Simulation summary

- Sr2ZrBiO6 in P21/c, +1.5% uniaxial strain along [010], other dimensions held: DFT (PBEsol) density of states within about 0.4 eV of the Fermi level 0.210 states/eV per atom, energy relative to the unstrained cell 2.010 meV/atom, uniaxial stress, positive in tension 3.268 GPa